First-principles data

Compound & Symmetry & Functional & Result \\
\hline
RhHfCa & P4/nmm & r2SCAN meta-GGA & electric field gradient V_zz at Ca -1.27 ×10²¹ V/m²; EFG asymmetry (Ca) 0.00; magnitude of e²qQ/h at the Ca site 1.26 MHz; highest-frequency Ca NQR line 0.269 MHz; electric field gradient V_zz at Hf 14.9 ×10²¹ V/m²; EFG asymmetry (Hf) 0.00 \\
PbRb2O3 & Pnma & r2SCAN meta-GGA & electric field gradient V_zz at Rb 3.99 ×10²¹ V/m²; EFG asymmetry (Rb) 0.10; magnitude of e²qQ/h at the Rb site 12.9 MHz; highest-frequency Rb NQR line 6.46 MHz; electric field gradient V_zz at Pb -18.6 ×10²¹ V/m²; EFG asymmetry (Pb) 0.46 \\